crystal & system & method & remark & vertical charge transition level above the VBM of amorphous In3GaZn2O8 (charge +3 → +2) [eV] & E_relax after vertical transition (+3 → +2) [eV] & mass-weighted structural difference between the equilibrium geometries in charge states +3 and +2 [amu^½ Å] \\
\hline
near-interface Si_Hf in an a-HfO2/a-In3GaZn2O8 stack & distance to interface 1 = 2.5 Å, in a-HfO2, O coordination number 8 & DFT-HSE06 & one site in one model; a metastable level; the glass itself may hold the carrier; involves a charge at which the stack's own anions bond to each other; not converged with the cell's size; this method missed its lab check; includes rebonding & 1.96 & 1.79 & 16.2 \\